Relaxed structures from a DFT study of an ordered monolayer of the alkyne C14H26 (R-C≡CH → RCC* + ½ H2, R = dodecyl) on bare Al(111)

They can include metastable forms, forms that only their symmetry keeps from distorting, and reference structures, such as a clean host or a free molecule. Many lattices were held, and may come from another functional. Learned potentials proposed many of the starting structures, and made any amorphous part.

A slab (12 Al, 14 C and 25 H atoms), relaxed in rev-vdW-DF2 with the first 6 atoms held:
51
Lattice="-4.2304 -2.4424 0 0 -4.8848 0 0 0 42" pbc="T T F"
Al -2.82 -3.257 1
Al 0 -3.257 1
Al -1.41 -0.814 1
Al -1.41 -4.071 3.303
Al -2.82 -1.628 3.303
Al 0 -1.628 3.303
Al -2.85 -4.915 5.679
Al -0.046 -4.892 5.66
Al -1.403 -2.436 5.884
Al -2.969 -3.275 7.932
Al -1.561 -5.695 8.218
Al -0.123 -3.307 8.325
C -0.771 -2.237 9.89
C -1.209 -1.551 10.832
H -2.596 -5.088 11.654
H -0.425 -3.95 11.939
C -1.717 -5.687 11.969
C -0.673 -4.77 12.633
H -2.096 -1.524 12.72
H -3.973 -2.904 12.791
H -2.135 -3.691 13.811
H -4.212 -4.861 14.008
C -1.175 -4.222 13.968
H -1.409 -5.068 14.644
C -0.19 -3.287 14.662
H -3.451 -6.249 14.789
H -1.656 -2.29 15.905
C -0.68 -2.8 16.025
H -3.747 -3.419 16.088
C -3.935 -4.302 16.729
H -0.878 -3.674 16.675
H -2.955 -4.807 16.839
H -1.177 -0.9 17.991
C -0.196 -1.402 18.101
H -3.278 -2.011 18.194
H -0.383 -2.289 18.737
C -3.461 -2.905 18.821
H -2.478 -3.404 18.927
H -0.712 -4.41 20.089
C -3.962 -2.471 20.198
H -2.811 -5.527 20.335
H -4.155 -3.37 20.815
C -3.003 -6.432 20.944
H -2.021 -2.048 21.052
H -0.258 -3.061 22.207
C -3.515 -6.017 22.323
H -2.334 -4.194 22.515
H -3.724 -6.923 22.92
C -2.547 -5.115 23.083
H -1.585 -5.625 23.256
H -2.951 -4.819 24.064

A slab (12 Al, 14 C and 25 H atoms), relaxed in rev-vdW-DF2 with the first 6 atoms held:
51
Lattice="-4.2304 -2.4424 0 0 -4.8848 0 0 0 42" pbc="T T F"
Al -2.82 -3.257 1
Al 0 -3.257 1
Al -1.41 -0.814 1
Al -1.41 -4.071 3.303
Al -2.82 -1.628 3.303
Al 0 -1.628 3.303
Al -2.798 -4.85 5.675
Al -1.429 -2.407 5.656
Al -4.222 -2.466 5.901
Al -0.055 -3.088 7.923
Al -1.484 -5.547 8.233
Al -2.836 -3.094 8.383
C -4.106 -3.123 9.94
C -0.826 -0.753 10.744
H -2.842 -5.366 11.273
C -1.906 -5.76 11.716
H -2.094 -1.953 11.897
H -1.57 -3.956 12.87
C -1.631 -5.045 13.052
H -3.721 -2.857 13.111
H -2.506 -5.208 13.708
C -0.363 -0.626 13.757
H -0.392 -1.728 13.878
H -0.207 -3.75 15.004
C -0.169 -4.851 15.122
H -2.241 -2.514 15.166
H -1.022 -5.11 15.779
C -3.094 -2.792 15.814
H -3.044 -3.893 15.922
H -2.985 -5.924 17.079
H -0.766 -2.221 17.235
C -2.926 -2.141 17.186
H -3.778 -2.424 17.833
C -1.618 -2.51 17.88
H -1.557 -3.611 17.981
H -1.522 -5.649 19.156
H -3.527 -4.375 19.311
C -1.457 -1.866 19.256
H -2.309 -2.159 19.899
C -0.149 -2.235 19.95
H -0.082 -3.337 20.035
C -4.223 -4.054 21.336
H -0.056 -0.509 21.254
H -2.066 -4.119 21.399
C -2.918 -4.435 22.028
H -0.845 -1.915 21.974
H -2.852 -5.537 22.09
C -2.78 -3.835 23.426
H -2.82 -2.732 23.391
H -1.827 -4.12 23.899
H -3.597 -4.173 24.084

A slab (12 Al, 14 C and 25 H atoms), relaxed in rev-vdW-DF2 with the first 6 atoms held:
51
Lattice="-4.2304 -2.4424 0 0 -4.8848 0 0 0 42" pbc="T T F"
Al -2.82 -3.257 1
Al 0 -3.257 1
Al -1.41 -0.814 1
Al -1.41 -4.071 3.303
Al -2.82 -1.628 3.303
Al 0 -1.628 3.303
Al -2.843 -4.888 5.734
Al -0.036 -4.891 5.728
Al -1.422 -2.434 5.66
Al -2.809 -3.209 8.018
Al -4.215 -5.679 8.083
Al -1.473 -5.629 8.194
C -4.099 -4.188 9.408
C -0.634 -0.884 10.066
H -2.946 -5.402 11.447
C -0.795 -5.215 11.431
H -0.814 -4.109 11.367
C -2.099 -5.68 12.101
H -4.157 -3.054 12.061
H -2.102 -1.9 12.167
H -2.223 -3.962 13.404
C -2.271 -5.066 13.489
H -0.2 -2.721 13.535
H -1.418 -5.353 14.133
C -3.577 -5.454 14.178
H -3.631 -6.557 14.272
H -3.671 -3.715 15.461
C -3.735 -4.817 15.558
H -1.666 -2.452 15.622
H -2.88 -5.109 16.198
C -0.809 -2.74 16.262
H -0.873 -3.841 16.369
H -0.891 -0.987 17.527
C -0.957 -2.088 17.636
H -3.118 -2.158 17.716
H -0.099 -2.376 18.273
C -2.257 -2.446 18.351
H -2.323 -3.546 18.462
H -2.334 -5.573 19.61
C -2.393 -1.789 19.724
H -0.322 -4.311 19.835
H -1.524 -2.07 20.35
C -3.681 -2.154 20.456
H -3.739 -3.255 20.563
H -3.77 -5.289 21.72
C -3.804 -6.389 21.834
H -1.744 -4.081 21.995
H -2.92 -1.771 22.442
C -0.846 -4.348 22.576
H -0.876 -0.552 22.746
H -0.92 -3.853 23.557

A slab (12 Al atoms), relaxed in rev-vdW-DF2 with the first 6 atoms held:
12
Lattice="-4.2304 -2.4424 0 0 -4.8848 0 0 0 42" pbc="T T F"
Al -2.82 -3.257 1
Al 0 -3.257 1
Al -1.41 -0.814 1
Al -1.41 -4.071 3.303
Al -2.82 -1.628 3.303
Al 0 -1.628 3.303
Al -2.835 -4.887 5.771
Al -0.016 -4.889 5.771
Al -1.427 -2.445 5.78
Al -2.808 -3.251 8.142
Al -4.217 -5.692 8.155
Al -1.398 -0.811 8.16

A slab (28 Al, 28 C and 50 H atoms), relaxed in rev-vdW-DF2 with the first 14 atoms held:
106
Lattice="-9.8709 -2.4424 0 0 -4.8848 0 0 0 42" pbc="T T F"
Al -7.051 -5.699 1
Al -4.23 -5.699 1
Al -8.461 -3.257 1
Al -5.641 -3.257 1
Al -2.82 -3.257 1
Al 0 -3.257 1
Al -1.41 -0.814 1
Al -8.461 -6.513 3.303
Al -7.051 -4.071 3.303
Al -4.23 -4.071 3.303
Al -1.41 -4.071 3.303
Al -5.641 -1.628 3.303
Al -2.82 -1.628 3.303
Al 0 -1.628 3.303
Al -8.445 -4.915 5.617
Al -5.581 -4.911 5.644
Al -2.789 -4.934 5.6
Al -7.025 -2.479 5.607
Al -1.374 -2.473 5.607
Al -4.252 -2.44 5.727
Al 0 -0.006 5.774
Al -7.095 -5.74 7.912
Al -2.835 -3.317 7.865
Al -8.419 -3.345 7.975
Al -5.639 -3.328 8.136
Al -1.425 -0.91 8.089
Al -9.866 -5.717 8.215
Al -4.232 -5.741 8.254
C -0.683 -4.373 9.736
C -4.887 -1.887 9.85
C -1.099 -0.374 10.513
C -5.286 -2.506 10.852
H -1.985 -2.198 11.103
H -9.374 -4.893 11.348
C -1.378 -1.376 11.531
H -6.582 -3.841 11.848
H -4.379 -4.956 11.885
C -5.677 -3.232 12.052
C -0.085 -1.949 12.143
H -1.999 -0.923 12.328
H -9.333 -3.558 12.517
C -4.556 -4.137 12.604
H -3.617 -3.553 12.654
H -5.976 -2.497 12.829
H -1.001 -3.759 12.875
H -8.388 -6.454 13.168
C -0.387 -2.928 13.271
H -3.674 -1.604 13.839
C -9.002 -5.933 13.931
H -5.842 -5.248 13.958
C -4.879 -4.7 13.99
H -1.008 -2.428 14.041
H -8.378 -5.096 14.303
C -3.778 -5.621 14.518
H -2.808 -5.084 14.476
H -5.03 -3.862 14.701
H -0.052 -0.402 14.713
C -9.314 -6.882 15.086
H -7.429 -3.062 15.051
H -2.805 -3.033 15.744
H -0.079 -3.915 15.825
C -8.069 -2.535 15.786
C -3.998 -1.238 15.946
H -4.967 -1.771 16.01
H -7.465 -6.569 16.159
H -1.906 -1.63 16.336
C -2.875 -2.161 16.425
H -4.081 -5.257 16.632
H -8.975 -4.336 16.573
C -8.39 -3.474 16.948
H -6.482 -4.498 16.956
H -1.86 -4.453 17.641
C -7.147 -3.981 17.677
H -9.049 -2.952 17.668
C -3.045 -2.654 17.861
H -4.015 -3.182 17.958
H -6.568 -3.114 18.054
H -0.947 -3.051 18.214
C -1.916 -3.578 18.319
H -8.027 -5.796 18.459
H -3.105 -1.783 18.543
C -7.467 -4.919 18.839
H -5.541 -5.904 18.886
H -8.15 -4.406 19.543
C -6.226 -5.395 19.593
H -0.883 -0.977 19.557
C -2.073 -4.063 19.76
H -3.039 -4.594 19.866
H -5.671 -4.516 19.974
H -9.842 -6.893 20.107
C -0.939 -4.978 20.223
H -2.133 -3.187 20.435
H -7.088 -2.333 20.373
C -6.54 -6.336 20.757
H -4.587 -2.421 20.824
H -7.23 -5.83 21.458
H -9.741 -4.807 21.495
C -5.287 -1.906 21.504
C -1.088 -0.562 21.672
H -2.05 -1.096 21.782
H -4.752 -5.929 21.938
C -9.812 -3.906 22.127
H -8.845 -3.379 22.061
H -1.152 -4.563 22.333
H -5.529 -2.6 22.325
H -0.072 -1.795 23.169

A slab (28 Al, 28 C and 50 H atoms), relaxed in rev-vdW-DF2 with the first 14 atoms held:
106
Lattice="-9.8709 -2.4424 0 0 -4.8848 0 0 0 42" pbc="T T F"
Al -7.051 -5.699 1
Al -4.23 -5.699 1
Al -8.461 -3.257 1
Al -5.641 -3.257 1
Al -2.82 -3.257 1
Al 0 -3.257 1
Al -1.41 -0.814 1
Al -8.461 -6.513 3.303
Al -7.051 -4.071 3.303
Al -4.23 -4.071 3.303
Al -1.41 -4.071 3.303
Al -5.641 -1.628 3.303
Al -2.82 -1.628 3.303
Al 0 -1.628 3.303
Al -8.45 -4.908 5.613
Al -5.662 -4.889 5.609
Al -4.227 -2.45 5.582
Al -7.071 -2.396 5.642
Al -2.796 -4.894 5.69
Al -1.409 -2.489 5.673
Al -0.03 -0.018 5.664
Al -4.284 -5.708 7.888
Al -8.436 -3.284 7.918
Al -5.657 -3.261 7.935
Al -1.405 -0.929 8.018
Al -9.841 -5.69 8.085
Al -2.884 -3.226 8.075
Al -7.058 -5.662 8.418
C -1.4 -4.027 9.346
C -1.588 -5.137 10.009
C -6.803 -6.186 10.274
H -2.53 -1.786 11.125
H -9.85 -4.454 11.236
C -1.86 -0.922 11.293
C -6.637 -1.859 11.359
H -2.388 -5.103 11.969
C -0.566 -1.427 11.969
H -5.321 -4.25 12.079
H -9.814 -3 12.251
H -4.355 -2.867 12.647
C -6.505 -2.517 12.647
C -5.284 -3.439 12.829
H -7.418 -3.117 12.832
H -1.481 -3.163 12.859
H -8.836 -5.74 13.179
C -0.878 -2.293 13.189
H -6.484 -1.747 13.444
H -4.12 -5.799 13.904
C -9.497 -5.234 13.91
H -1.515 -1.731 13.898
C -5.296 -4.007 14.249
H -8.923 -4.365 14.29
H -6.255 -4.541 14.408
H -3.179 -4.416 14.486
C -4.145 -4.944 14.608
H -0.496 -4.613 14.692
H -5.305 -3.166 14.971
C -9.808 -6.178 15.073
H -7.886 -2.283 15.111
C -8.563 -6.657 15.82
H -0.618 -3.228 15.784
H -3.103 -2.382 15.808
C -4.271 -5.458 16.044
H -5.246 -5.975 16.157
H -8.001 -5.778 16.195
H -2.176 -0.994 16.394
C -3.152 -1.511 16.49
H -9.441 -3.584 16.614
H -4.314 -4.591 16.733
H -6.948 -3.728 16.952
C -8.861 -2.715 16.984
H -9.515 -7.09 17.718
H -2.158 -3.81 17.731
C -7.598 -3.214 17.687
C -3.328 -1.999 17.929
H -4.305 -2.515 18.022
H -7.014 -2.344 18.049
H -1.239 -2.414 18.311
C -2.215 -2.932 18.404
H -8.457 -5.029 18.496
H -3.384 -1.123 18.605
H -5.957 -5.151 18.832
C -7.88 -4.155 18.859
C -6.614 -4.641 19.565
H -8.535 -3.643 19.59
H -1.214 -0.329 19.661
C -2.398 -3.41 19.845
H -3.369 -3.935 19.937
H -6.039 -3.766 19.929
H -0.304 -3.806 20.223
C -1.276 -4.33 20.326
H -7.457 -6.462 20.371
H -2.463 -2.532 20.516
C -6.89 -5.584 20.737
H -4.939 -1.678 20.734
C -5.614 -6.049 21.439
H -7.552 -5.076 21.464
H -0.224 -1.714 21.61
C -1.445 -4.797 21.772
H -2.408 -5.332 21.87
H -5.062 -5.193 21.86
H -9.207 -2.728 22.19
C -0.304 -0.814 22.243
H -5.831 -1.862 22.264
H -1.519 -3.914 22.433
H -0.449 -1.146 23.282

A slab (28 Al, 28 C and 50 H atoms), relaxed in rev-vdW-DF2 with the first 14 atoms held:
106
Lattice="-9.8709 -2.4424 0 0 -4.8848 0 0 0 42" pbc="T T F"
Al -7.051 -5.699 1
Al -4.23 -5.699 1
Al -8.461 -3.257 1
Al -5.641 -3.257 1
Al -2.82 -3.257 1
Al 0 -3.257 1
Al -1.41 -0.814 1
Al -8.461 -6.513 3.303
Al -7.051 -4.071 3.303
Al -4.23 -4.071 3.303
Al -1.41 -4.071 3.303
Al -5.641 -1.628 3.303
Al -2.82 -1.628 3.303
Al 0 -1.628 3.303
Al -8.497 -4.901 5.624
Al -2.842 -4.882 5.631
Al -7.077 -2.413 5.593
Al -4.236 -2.41 5.592
Al -5.689 -4.916 5.672
Al -0.047 -4.884 5.657
Al -1.394 -2.409 5.829
Al -5.63 -3.261 7.801
Al -8.384 -3.213 7.917
Al -2.887 -3.327 8.012
Al -9.865 -5.749 8.149
Al -4.235 -5.741 8.13
Al -7.056 -5.666 8.235
Al -1.471 -0.83 8.265
C -5.814 -5.738 9.811
C -0.643 -1.822 9.799
C -4.853 -5.763 10.607
C -9.804 -4.791 10.678
H -8.078 -5.867 11.218
H -2.907 -3.852 11.216
H -2.94 -1.475 11.255
H -7.591 -3.436 11.431
C -3.81 -5.783 11.624
C -8.829 -5.195 11.678
C -3.334 -4.392 12.082
C -8.122 -3.952 12.254
H -4.205 -3.807 12.427
H -9.31 -5.77 12.491
H -4.192 -1.453 12.504
H -8.893 -3.249 12.622
H -1.403 -5.039 12.794
H -6.33 -4.911 12.993
H -1.45 -2.53 13.047
C -2.295 -4.519 13.197
H -6.073 -2.411 13.224
C -7.148 -4.276 13.382
C -1.87 -3.194 13.825
H -2.693 -5.178 13.994
C -6.577 -3.008 14.009
H -7.66 -4.872 14.161
H -2.761 -2.671 14.22
H -7.414 -2.377 14.369
H -9.858 -6.401 14.581
H -9.768 -3.893 14.799
H -4.754 -3.863 14.809
C -0.857 -3.383 14.956
H -4.609 -1.347 15.034
C -5.612 -3.26 15.165
C -0.362 -2.081 15.581
H -1.307 -4.017 15.745
C -5.101 -1.972 15.805
H -6.113 -3.877 15.934
H -1.227 -1.502 15.959
H -5.964 -6.262 16.163
H -8.378 -5.339 16.341
H -8.234 -2.835 16.576
H -3.267 -2.796 16.602
C -9.236 -4.747 16.717
H -3.148 -5.17 16.838
C -4.132 -2.206 16.962
C -8.719 -3.458 17.351
H -9.709 -5.373 17.499
C -3.631 -0.918 17.609
H -9.576 -2.864 17.723
H -4.624 -2.834 17.729
H -4.495 -5.217 17.978
H -6.878 -4.294 18.123
H -6.725 -1.797 18.415
H -1.79 -1.749 18.381
C -7.74 -3.707 18.497
H -1.654 -4.13 18.649
C -2.651 -1.162 18.755
C -7.23 -2.433 19.166
H -8.226 -4.347 19.259
C -2.14 -4.769 19.414
H -8.092 -6.727 19.532
H -3.137 -1.797 19.521
H -2.998 -4.18 19.794
H -5.411 -3.289 19.961
H -0.31 -0.742 20.173
H -5.267 -5.659 20.306
C -6.277 -2.706 20.33
H -0.138 -3.108 20.472
C -1.16 -5.032 20.556
C -5.785 -1.436 21.018
H -6.785 -3.354 21.067
C -0.638 -3.756 21.211
H -1.653 -0.779 21.317
H -6.628 -5.752 21.444
H -1.462 -3.172 21.653
H -5.084 -1.661 21.838
H -9.784 -6.417 22.011

A slab (28 Al atoms), relaxed in rev-vdW-DF2 with the first 14 atoms held:
28
Lattice="-9.8709 -2.4424 0 0 -4.8848 0 0 0 42" pbc="T T F"
Al -7.051 -5.699 1
Al -4.23 -5.699 1
Al -8.461 -3.257 1
Al -5.641 -3.257 1
Al -2.82 -3.257 1
Al 0 -3.257 1
Al -1.41 -0.814 1
Al -8.461 -6.513 3.303
Al -7.051 -4.071 3.303
Al -4.23 -4.071 3.303
Al -1.41 -4.071 3.303
Al -5.641 -1.628 3.303
Al -2.82 -1.628 3.303
Al 0 -1.628 3.303
Al -8.47 -4.892 5.638
Al -5.649 -4.892 5.639
Al -2.829 -4.893 5.639
Al -7.06 -2.45 5.638
Al -4.24 -2.451 5.64
Al -1.419 -2.45 5.639
Al -0.009 -0.008 5.64
Al -7.074 -5.727 8.021
Al -4.256 -5.725 8.018
Al -8.487 -3.282 8.024
Al -5.665 -3.283 8.021
Al -2.845 -3.284 8.022
Al -0.025 -3.283 8.019
Al -1.433 -0.84 8.023

A slab (16 Al, 14 C and 25 H atoms), relaxed in rev-vdW-DF2 with the first 8 atoms held:
55
Lattice="2.8203 4.8848 0 -2.8203 4.8848 0 0 0 42" pbc="T T F"
Al 0 1.628 1
Al -1.41 4.071 1
Al 1.41 4.071 1
Al 0 6.513 1
Al 0 3.257 3.303
Al -1.41 5.699 3.303
Al 1.41 5.699 3.303
Al 0 8.141 3.303
Al 0 4.876 5.633
Al 2.806 4.866 5.691
Al 1.39 7.315 5.706
Al -1.388 7.325 5.768
Al -0.068 1.599 8.008
Al -1.413 4.086 8.056
Al 1.316 4.066 8.153
Al -0.075 6.45 8.204
C -0.067 8.007 9.6
C 0.561 8.549 10.545
H -1.853 6.354 11.125
H -0.427 4.29 11.317
C -1.496 4.267 11.619
C -1.933 5.696 12.009
H -0.18 0.801 12.303
H -1.549 3.614 12.514
H 1.452 3.459 12.793
H -0.01 6.242 12.821
C -1.069 6.23 13.15
C 1.355 2.741 13.63
H 0.282 2.742 13.911
H -1.113 5.527 14.006
H 1.902 5.34 14.503
H 0.44 8.088 14.555
C -0.636 8.1 14.824
C 1.807 4.608 15.328
H 0.736 4.617 15.615
H -0.741 7.371 15.652
H -0.441 2.31 16.203
H -1.917 5.055 16.231
C 2.652 5.069 16.516
C -0.538 1.577 17.028
H 1.211 6.474 17.315
H -0.267 9.221 17.341
H 0.021 4.159 17.92
H -1.441 6.912 17.924
C 0.31 2.032 18.215
C -0.064 3.419 18.74
H 0.219 1.294 19.035
H -1.132 3.423 19.039
H 1.857 3.869 19.624
H 0.5 6.02 19.641
C 0.791 3.875 19.923
C 0.408 5.263 20.438
H 0.702 3.136 20.741
H -0.638 5.281 20.787
H 1.046 5.579 21.278

A slab (16 Al, 14 C and 25 H atoms), relaxed in rev-vdW-DF2 with the first 8 atoms held:
55
Lattice="-5.6405 0 0 0 -4.8848 0 0 0 42" pbc="T T F"
Al -2.82 -3.257 1
Al 0 -3.257 1
Al -4.23 -0.814 1
Al -1.41 -0.814 1
Al -4.23 -4.071 3.303
Al -1.41 -4.071 3.303
Al -2.82 -1.628 3.303
Al 0 -1.628 3.303
Al -1.408 -2.466 5.636
Al -5.608 -4.883 5.715
Al -4.231 -2.487 5.727
Al -2.843 -0.005 5.714
Al -1.385 -0.822 7.934
Al -2.785 -3.246 8.114
Al -4.197 -0.892 8.071
Al -0.013 -3.221 8.159
C -4.248 -4.002 9.432
C -4.145 -0.276 10.049
H -2.245 -1.975 10.892
H -4.739 -1.827 11.349
C -4.086 -0.934 11.369
C -2.661 -1.397 11.738
H -2.006 -0.514 11.866
H -4.47 -0.249 12.153
H -0.793 -3.27 12.56
H -3.309 -3.143 12.822
C -2.659 -2.263 12.997
C -1.266 -2.737 13.41
H -0.622 -1.859 13.616
H -3.121 -1.707 13.837
H -5.028 -4.617 14.272
H -1.912 -4.542 14.415
C -1.292 -3.65 14.636
C -5.547 -4.098 15.103
H -4.929 -3.208 15.333
H -1.805 -3.128 15.468
H -3.686 -1.103 15.969
H -0.565 -1.025 16.09
C -5.589 -0.134 16.323
C -4.207 -0.583 16.798
H -3.588 -4.577 17.026
H -0.472 -4.502 17.152
H -2.357 -2.486 17.659
H -4.875 -2.387 17.791
C -4.251 -1.5 18.02
C -2.869 -1.957 18.488
H -2.243 -1.071 18.709
H -4.765 -0.979 18.852
H -0.986 -3.846 19.379
H -3.527 -3.756 19.493
C -2.908 -2.867 19.718
C -1.518 -3.305 20.18
H -0.899 -2.434 20.452
H -3.425 -2.34 20.542
H -1.57 -3.97 21.056

A slab (16 Al atoms), relaxed in rev-vdW-DF2 with the first 8 atoms held:
16
Lattice="-5.6405 0 0 0 -4.8848 0 0 0 42" pbc="T T F"
Al -2.82 -3.257 1
Al 0 -3.257 1
Al -4.23 -0.814 1
Al -1.41 -0.814 1
Al -4.23 -4.071 3.303
Al -1.41 -4.071 3.303
Al -2.82 -1.628 3.303
Al 0 -1.628 3.303
Al -2.82 -4.872 5.681
Al 0.001 -4.872 5.681
Al -4.23 -2.43 5.681
Al -1.41 -2.43 5.681
Al -2.82 -3.249 8.039
Al 0 -3.249 8.041
Al -4.23 -0.807 8.039
Al -1.41 -0.807 8.04

A slab (16 Al, 14 C and 25 H atoms), relaxed in rev-vdW-DF2 with the first 8 atoms held:
55
Lattice="2.8203 4.8848 0 -2.8203 4.8848 0 0 0 42" pbc="T T F"
Al 0 1.628 1
Al -1.41 4.071 1
Al 1.41 4.071 1
Al 0 6.513 1
Al 0 3.257 3.303
Al -1.41 5.699 3.303
Al 1.41 5.699 3.303
Al 0 8.141 3.303
Al -2.793 4.885 5.636
Al -1.363 2.42 5.654
Al 0.057 4.867 5.672
Al -1.394 7.345 5.773
Al -1.476 4.123 7.949
Al 0.068 6.5 8.004
Al 0.007 1.652 8.201
Al 1.422 4.123 8.301
C 0.79 3.057 9.88
C 0.443 2.188 10.704
H 0.992 5.461 11.22
H -2.167 5.091 11.322
C 0.213 1.154 11.7
C 1.569 5.787 12.105
H 1.114 6.732 12.453
H 0.798 1.416 12.604
H 1.974 3.793 12.822
H -0.51 4.018 12.856
C 1.506 4.724 13.202
C 0.095 4.41 13.696
H -0.398 5.349 14.02
H 2.126 5.05 14.06
H 0.58 2.476 14.544
H 0.879 7.581 14.552
C 0.08 3.415 14.857
C -1.319 3.089 15.38
H 0.695 3.815 15.687
H -1.814 4.025 15.71
H 2.005 6.037 16.204
H -0.509 6.227 16.237
C 1.505 6.97 16.533
C 0.11 6.635 17.06
H -0.695 2.481 17.36
H -0.394 7.569 17.38
H 0.633 4.711 17.901
H -1.888 4.894 17.937
C 0.126 5.642 18.224
C -1.265 5.299 18.758
H 0.743 6.052 19.046
H -1.77 6.227 19.091
H -0.735 3.371 19.581
H -0.45 8.424 19.65
C -1.24 4.298 19.915
C 0.186 8.846 20.445
H -0.616 4.704 20.733
H 2.5 4.865 20.825
H 0.228 8.114 21.266

A slab (16 Al atoms), relaxed in rev-vdW-DF2 with the first 8 atoms held:
16
Lattice="2.8203 4.8848 0 -2.8203 4.8848 0 0 0 42" pbc="T T F"
Al 0 1.628 1
Al -1.41 4.071 1
Al 1.41 4.071 1
Al 0 6.513 1
Al 0 3.257 3.303
Al -1.41 5.699 3.303
Al 1.41 5.699 3.303
Al 0 8.141 3.303
Al -1.408 2.441 5.701
Al -2.819 4.884 5.702
Al 0.002 4.884 5.701
Al -1.409 7.327 5.703
Al -0.002 1.629 8.128
Al -1.412 4.071 8.121
Al 1.408 4.07 8.13
Al -0.003 6.513 8.121
